DFT results

crystal  space group  theory  remark  HSE06+D4 adsorption energy difference (O minus S) [eV]
(001) Ag3BiSe4 surface  C2/m, monoclinic  the study of adsorption in HSE06+D4 (starting from r2SCAN+rVV10's structures)  on one of two sides that nearly tie  1.964